DFT results

Q: What does r2SCAN on HSE06 geometries give for the Lu-Ti pair (Lu_Hf–Ti_Hf) in monoclinic HfO2 (P21/c) (charge +2, spin 3/2, about C1 symmetry, nucleus: Lu with 7 O at 2.14 to 2.29 Å, part of the defect, 3.89 Å from the atom with the most spin) (remark: the isotropic part lacks core polarization)?
A: The isotropic ¹⁷⁵Lu hyperfine coupling a is -9.15 MHz and the axial ¹⁷⁵Lu hyperfine coupling b (A∥ = a + 2b) is 0.11 MHz.